t-hafnium oxide, +1.5% isotropic strain within the (110) plane
functional: PBE
lattice constant a: 3.605 Å
lattice constant c: 5.311 Å
density: 10.13 g/cm³
mean distance to the nearest neighbour: 2.062 Å
shortest distance from O to its first shell of neighbours: 2.062 Å
longest distance from O to its first shell of neighbours: 2.062 Å
measured: unstrained HfO2 (phase not stated): density 10.2 g/cm³

Ca1 Cd1 Cl4, 2D sheet
functional: PBE
lattice constant a: 4.031 Å
lattice constant b: 6.927 Å
mean distance to the nearest neighbour: 2.692 Å
height between the outermost atoms: 2.857 Å

Ba1 O6 Ru2 Sr1 (No. 225), under 8 GPa pressure
functional: PBE
lattice constant a: 7.889 Å
density: 7.076 g/cm³
mean distance to the nearest neighbour: 2.136 Å
shortest distance from O to its first shell of neighbours: 1.972 Å
longest distance from O to its first shell of neighbours: 1.972 Å
change in volume: -4.312 %

Ge9 Si3 Sn4 (No. 156)
functional: PBEsol
lattice constant a: 4.132 Å
lattice constant c: 27.11 Å
density: 5.023 g/cm³
mean distance to the nearest neighbour: 2.471 Å

Mo2 Nb1 W3 (No. 38)
functional: r2SCAN
lattice constant a: 3.183 Å
lattice constant b: 4.516 Å
lattice constant c: 13.49 Å
density: 14.33 g/cm³
mean distance to the nearest neighbour: 2.736 Å
shortest distance from Mo to its first shell of neighbours: 2.718 Å

C5 Ge1 Pb6 (No. 156), under 4.5 GPa pressure
functional: PBEsol
lattice constant a: 3.724 Å
lattice constant c: 19.11 Å
density: 9.952 g/cm³
mean distance to the nearest neighbour: 2.285 Å
mean distance from the Pb site to its first shell of neighbours: 2.266 Å

Mn2SiTeO7 (Cm), -1.6% biaxial strain in the (001) plane
functional: PBEsol
lattice constant a: 6.219 Å
lattice constant b: 8.011 Å
lattice constant c: 5.114 Å
density: 4.934 g/cm³
mean distance to the nearest neighbour: 1.807 Å
shortest distance from Si to its first shell of neighbours: 1.690 Å

Bi1 O6 Pb2 Ta1 (No. 123)
functional: r2SCAN
lattice constant a: 4.236 Å
lattice constant c: 8.504 Å
density: 9.798 g/cm³
mean distance to the nearest neighbour: 2.229 Å

Ba3CdF8 (Pm), +2.4% uniaxial strain along [100]
functional: PBEsol
lattice constant a: 6.772 Å
lattice constant b: 3.965 Å
lattice constant c: 7.464 Å
density: 5.619 g/cm³
mean distance to the nearest neighbour: 2.431 Å
shortest distance from Ba to its first shell of neighbours: 2.490 Å

CoNiGeSi (Pmmm), at 6 GPa
functional: PBEsol
lattice constant a: 2.791 Å
lattice constant b: 3.996 Å
lattice constant c: 4.000 Å
density: 8.129 g/cm³
mean distance to the nearest neighbour: 2.437 Å
shortest distance from Ge to its first shell of neighbours: 2.437 Å

Ag3 In3 Ni4 (No. 10), +1.5% isotropic strain within the (100) plane
functional: PBE
lattice constant a: 5.250 Å
lattice constant b: 4.463 Å
lattice constant c: 7.551 Å
density: 8.473 g/cm³
mean distance to the nearest neighbour: 2.606 Å
shortest distance from Ni to its first shell of neighbours: 2.571 Å

Hf1 Nb1 Si4 Ti2 (No. 47)
functional: r2SCAN
lattice constant a: 3.643 Å
lattice constant b: 4.524 Å
lattice constant c: 7.559 Å
density: 6.390 g/cm³
mean distance to the nearest neighbour: 2.599 Å
shortest distance from Nb to its first shell of neighbours: 2.669 Å